YCoC₂ (space group Amm2, No. 38) by DFT (r2SCAN) => shear modulus μ 103 GPa, E-modulus 258 GPa